Computed values

## Ru₃Zr on ZrO₂
r²SCAN results
remark: a learned potential made the glass; this method failed a lab check: effective work function on HfO₂
Φ_m,eff: 4.177 eV

## Au(001) on BeO(11−20) (wurtzite structure)
r2SCAN+rVV10 with HSE06 band edges results
barrier height Φ_Bn: 5.68 eV

## P-4m2 HgCdTe2(100) [zincblende (110)] on P212121 Ag2SiO3(010)
r2SCAN+rVV10 results
work per unit area to separate the interface into two free surfaces: 1.02 J m-2
shortest interatomic distance across the interface: 2.14 Å
interfacial dipole: -0.75 eV

## P42/n Hf3Ge(100) on P4/nmm CaHCl(001)
r2SCAN+rVV10 with HSE06 band edges results
remark: this method failed a lab check: a barrier's change between two metals on one substrate
barrier height Φ_Bn: 0.88 eV
barrier height Φ_Bp: 4.04 eV

## Si (111)–WSi₂ interface, with segregated B
r²SCAN results
specific interface energy γ_i: 1.72 J m-2

## Heusler Co₂FeGa (100) on a cubic PbTiO₃ (100) substrate
r2SCAN+rVV10 with HSE06 band edges results
remark: this method failed a lab check: a barrier's change between two metals on one substrate
barrier height Φ_Bn: 0.43 eV
barrier height Φ_Bp: 2.28 eV

## cubic ThN (100) on a chalcopyrite AgAlTe₂ (110) substrate
r2SCAN+rVV10 with HSE06 band edges results
remark: this method failed a lab check: a barrier's change between two metals on one substrate
barrier height Φ_Bn: 0.56 eV
barrier height Φ_Bp: 1.40 eV

## GaN covered by Nd₂Si₂O₇
r2SCAN with hybrid band edges results
remark: a learned potential made the glass; this method failed a lab check: barrier for electrons; 4f levels left out
conduction band offset (Nd₂Si₂O₇ relative to GaN): 2.571 eV

## AlGaAs₂ (001)–PdIn interface
r2SCAN with HSE06 band edges results
remark: this method failed a lab check: a barrier's change between two contacts on one III–V crystal; this method failed a lab check: a barrier's change between two nitrides or other such compounds on Si or Ge
barrier height Φ_Bn: 0.97 eV
barrier height Φ_Bp: 0.77 eV

## bcc Mo (100) on a monoclinic HfZrO₄ (001) [ferroelectric hafnia (100)] substrate
r2SCAN+rVV10 results
shortest interatomic distance across the interface: 1.99 Å
interfacial dipole: -0.65 eV

## body-centered tetragonal In (110) on an orthorhombic SrSi₆N₈ (100) substrate
r2SCAN+rVV10 with HSE06 band edges results
remark: this method failed a lab check: a barrier's change between two metals on one substrate
barrier height Φ_Bn: 1.56 eV
barrier height Φ_Bp: 2.89 eV

## 4H-SiC covered by Al₀.₈Nb₀.₂O₁.₇
dielectric-dependent PBE0 results
remark: a learned potential made the glass
calculated electronic band gap of the insulating layer: 6.673 eV